zinc-blende Si0.5Ge0.5, In_Si defect, 12.5% In-doped by r2SCAN meta-GGA => computed width of the largest electronic gap close to E_F 0.272 eV, computed highest occupied to lowest unoccupied eigenvalue gap 0.000 eV; vs measured: Si0.5Ge0.5 (alloy, amorphous): optical gap = 1.43 eV (film, hydrogenated a-Si,Ge:H, about 50 at.% Ge, magnetron sputtered, Tauc plot)
LiPd2Sn [Fm-3m], Zn substituting for Li, 1 in 8 by PET-OMat-S (machine-learned potential) => ΔE_sub 0.54 eV
In1 N4 Sc1 Y2(010) surface [Cm], slab thickness = 8.4 Å by DFT (PBE) => computed bandgap 0.82 eV
Ag1 Au3 In1 [P3m1], Zn_In defect, substituted fraction x = 1/6 by SevenNet-0 (machine-learned potential) => ΔE_sub 0.26 eV
Hf3ZrS5Se3 [Pm], neutral S vacancy (site 2 of 5), 24-atom cell, from the pure elements by DFT-LDA (remark: doubtful: it includes the strain energy of another functional's geometry) => formation energy E_f 4.61 eV
Ge2 Si3 Sn1 [Imm2], neutral V_Ge defect (next to 2 Ge and 2 Si), 30-atom cell, μ_i = μ_i(pure element) by DFT (PBE) => formation energy E_f 1.47 eV
hafnium silicon telluride [P4/nmm], neutral V_Te defect, supercell of 24 atoms by r²SCAN+D3(BJ) => DOS near E_F (about ±0.4 eV) 0.335 states/eV per atom
lithium calcium orthosilicate(100) surface [I-42m], slab thickness = 12.6 Å by HSE06@PBE => computed smallest direct gap 5.636 eV
ordered PbSe0.5Te0.5 [P-1], neutral Pb_Se defect, supercell of 32 atoms by DFT-LDA => net μ_spin per cell 0.000 Bohr magnetons, largest local magnetic moment (spin contribution) 0.000 Bohr magnetons
Ge1 N4 Si2 [P21/m], neutral V_Si defect (site 2 of 2), supercell of 42 atoms by DFT (PBEsol) => net μ_spin per cell 3.948 Bohr magnetons, largest local magnetic moment (spin contribution) 0.690 Bohr magnetons
Cl1 H1 K2 [R-3m] by DFT (PBE) => V/N 27.7 Å³ per atom
Br2 Li4 Se2 Sr1 [P4/mmm], Sb_Se defect, substituted fraction x = 1/8 by DFT (PBEsol) => doped-site bond distance d_avg, averaged over the 4 nearest neighbours 2.783 Å, relative change in volume per atom -0.372 %
monoclinic zinc tungsten oxide, In_Zn defect, substituted fraction x = 1/4 by DFT (PBEsol) => computed width of the largest electronic gap close to E_F 2.898 eV, computed highest occupied to lowest unoccupied eigenvalue gap 0.000 eV
chalcopyrite cadmium silicon diarsenide(110) surface [I-42d], slab thickness = 4.2 Å by DFT (PBEsol) (remark: doubtful: it includes the strain energy of another functional's geometry) => specific surface energy 0.55 J/m2
ordered Ga0.2Al0.8As [Cm] by DFT (PBE) => computed bandgap 1.45 eV
NaCl-type lithium bromide(001) surface, slab thickness = 13.5 Å by DFT (PBEsol) => electron affinity χ 1.66 eV